- RbIrS2 (space group R-3m): DFT-LDA calculated minimum direct band gap 1.303 eV